* Ti on nitride planes Al·Al·Al·Ga·Al·Al·Al on GaN at −2.4% strain, In in channel plane 2: PBE (remark: planes in order from the GaN) sheet carrier density 14.2 10¹²/cm², average ΦB 1.56 eV, depth of the 2DEG 3.83 Å
* HfN on nitride planes Al·Al·Al·Al·Al·Al·Al·Al·Al·Al·Al on GaN at +0% strain, In in channel plane 2: LDA (remark: planes in order from the GaN) sheet carrier density 52.5 10¹²/cm², minimum buckling height of the nitride planes 0.53 Å, depth of the 2DEG 3.28 Å, energy splitting between quantized subbands 0.917 eV
* TiC on nitride planes Al·Al·Al·Al·Al·Al·Al·Al·Al·Al·Al·Al on GaN at −1% strain: PBE (remark: planes in order from the GaN) sheet carrier density 9.45 10¹²/cm², average ΦB 2.17 eV, minimum buckling height of the nitride planes 0.60 Å, depth of the 2DEG 14.0 Å, energy splitting between quantized subbands 0.329 eV
* AlN/GaN gated with TaC (strain = −2.4%, barrier thickness = 11 ML, In in channel layer no. 3): PBEsol (remark: planes in order from the GaN) sheet carrier density 18.1 10¹²/cm², average ΦB 2.14 eV, minimum buckling height of the nitride planes 0.60 Å, depth of the 2DEG 5.76 Å, energy splitting between quantized subbands 1.17 eV
* TiN/(AlN)_13/GaN stack with ε = +0% and In at channel plane 6: LDA (remark: planes in order from the GaN) sheet carrier density 29.9 10¹²/cm², average ΦB 1.89 eV, minimum buckling height of the nitride planes 0.54 Å, depth of the 2DEG 11.1 Å, energy splitting between quantized subbands 0.638 eV
* Zr-capped nitride stack on GaN (cation planes 7 × Al then 3 × Ga, strain −2.4%, channel plane no. 3 containing In): LDA (remark: planes in order from the GaN) sheet carrier density 17.5 10¹²/cm², average ΦB 1.84 eV, minimum buckling height of the nitride planes 0.59 Å, depth of the 2DEG 5.64 Å, energy splitting between quantized subbands 1.21 eV
* NbN on nitride planes Al·Al·Al·Al·Al·Al·Al·In·Al·Al·Al·Al on GaN at +0% strain: PBE (remark: planes in order from the GaN) sheet carrier density 11.5 10¹²/cm², minimum buckling height of the nitride planes 0.58 Å, depth of the 2DEG 13.7 Å, energy splitting between quantized subbands 0.329 eV
* Hf on nitride planes Al·Al·Al·Ga·Al·Al·Ga·Al·Al·Ga·Al·Al on GaN at −1% strain, In in channel plane 2: PBEsol (remark: planes in order from the GaN) sheet carrier density 21.7 10¹²/cm², average ΦB 1.25 eV, minimum buckling height of the nitride planes 0.58 Å, depth of the 2DEG 3.58 Å, energy splitting between quantized subbands 0.938 eV